Formula	Symmetry	Case	Method	Remark	Result
Ga2SeS	-	As substituting for S in a sheet, substitution level 1/8	MS-B86bl	-	conduction band minimum below the vacuum level 5.1 eV
orthorhombic TaNb5Se24I2	No. 66	-	DFT (PBEsol)	-	bulk modulus K 22 GPa
Ti2MoCu	P4/mmm	Mg substituting for Ti, 1 in 16	DFT (PBEsol)	-	substitution energy 1.1 eV
tetragonal Ti2VGe2	No. 127	-	hybrid DFT (HSE06)	-	DOS near E_F (about ±0.2 eV) 0.388 states/eV per atom
Co2Ni2IrAl5	C2/m	-	DFT (PBEsol)	-	volume per atom 12 Å^3/atom
In4GaNAs4	I-4	(100) surface, 18.2 Å film	r²SCAN+D4	-	ionization energy 5.2 eV
rhombohedral Ge4S2SeTe	No. 160	neutral Se-on-Te antisite defect, 32-atom simulation cell, with respect to the elemental phases	hybrid DFT (HSE06)	doubtful: it includes the strain energy of another functional's geometry	E_form -0.3 eV
orthorhombic TaMoS4	No. 51	-	HSEsol	-	DOS near E_F (about ±0.4 eV) 0.296 states/eV per atom
orthorhombic Sc5As2Se2	No. 64	Y substituting for Sc (next to 4 As and 2 Se), substitution level 1/20	rev-vdW-DF2	doubtful: it includes the strain energy of another functional's geometry	substitution energy 0.5 eV
LaPdZn	P31m	-	hybrid DFT (HSE06)	-	DOS near E_F (about ±0.4 eV) 0.567 states/eV per atom
tetragonal CrRu5Si4	No. 123	-	HISS	not the ground state	DOS near E_F (about ±0.2 eV) 0.191 states/eV per atom; highest spin moment of any atom 3.172 μB
Na3BaCa2Sb2Bi	Amm2	-	DFT (LDA)	doubtful: it includes the strain energy of another functional's geometry	ΔE_f -0.8 eV/atom
Mg4Cu2Zn	R-3m	(0001) surface, 14.1 Å film	hybrid DFT (HSE06)	-	calculated band-gap energy 0.0 eV
monoclinic LiAg3Ru2O6	No. 12	(0 1 0) surface plane, slab thickness = 4.4 Å	DFT (r2SCAN)	-	conduction band minimum below the vacuum level 5.6 eV
monoclinic Cd5S3Se2	No. 8	As substituting for S (site 1 of 2), substitution level 1/9	hybrid DFT (HSE06)	-	calculated largest energy gap near the Fermi level 1.337 eV; calculated occupied-unoccupied gap 0.000 eV
orthorhombic AuSb	No. 62	(0 0 1) surface plane, slab thickness = 11.2 Å	hybrid DFT (HSE06)	-	DOS near E_F (about ±0.4 eV) 0.389 states/eV per atom